DFT results

Formula  Space group  Theory  Heat of formation [eV atom⁻¹]
Zr5Ir2Bi2  Cmce  r2SCAN meta-GGA  -0.70